First-principles data

formula & functional & remark & result \\
\hline
molybdenum trioxide (100) contacted by YPd$_3$(110) & r2SCAN+rVV10 with HSE06 band edges & this method failed a lab check: a barrier's change between two metals on one substrate & n-type Schottky barrier 0.213 eV; p-type Schottky barrier 2.99 eV \\
iridium(001) on a silica(100) (rutile type) substrate & r2SCAN+rVV10 with HSE06 band edges & - & n-type Schottky barrier 3.35 eV \\
Fm-3m Pt(111) on C2/c SnNb2O6(100) & r2SCAN+rVV10 with HSE06 band edges & this method failed a lab check: a barrier's change between two metals on one substrate & n-type Schottky barrier 1.38 eV; p-type Schottky barrier 1.10 eV \\
iridium(111) on a B-type pentoxide-type tantalum pentoxide (111) substrate & r2SCAN+rVV10 with HSE06 band edges & - & n-type Schottky barrier 1.55 eV \\